Computed values

According to HSE06, K2NiF4-type Ba2ZrO4 has a calculated direct band gap of 4.809 eV, a Hill-averaged shear modulus GH of 60.55 GPa, a Hill Young's modulus EH of 154.8 GPa, an elastic stiffness c11 of 227.6 GPa, an elastic stiffness c12 of 57.40 GPa and an elastic stiffness c13 of 70.88 GPa.

According to TASK, As1 Cs1 H1 (space group C2/m) has a calculated direct band gap of 2.006 eV.

According to PBEsol, Mg2 N3 Sb1 (space group C2/c) has a calculated direct band gap of 1.330 eV.

At the HSE06 level, Te (space group P3_121) (applied [11-20]–[1-100] shear of +5.4%) shows a calculated direct band gap of 0.962 eV, an energy difference ΔE with respect to the unstrained lattice of 2.232 meV atom⁻¹ and a shear component of the stress tensor of 0.359 GPa. Experiment gives unstrained Te (hexagonal, P3121) a band gap of 0.33 eV.

According to PBEsol, Ba1 Nb1 O6 Sr1 Y1 (space group I-4) has a calculated direct band gap of 3.350 eV.

According to optB88-vdW, C23H12F3NO6S4 (space group P-1) has a calculated direct band gap of 0.961 eV.

At the HSE06 level, 36H-SiC (space group P3m1) (+6.75% shear strain between [0001] and [11-20]) shows a calculated direct band gap of 3.640 eV, an energy difference ΔE with respect to the unstrained lattice of 25.21 meV atom⁻¹ and a shear component of the stress tensor of 11.57 GPa. Experiment gives unstrained SiC (cubic, F-43m) a smallest direct gap of 6.0 eV (300 K).

At the HSE06 level, Au3 K1 Rb2 Sb2 (space group R-3m) shows a calculated direct band gap of 1.705 eV.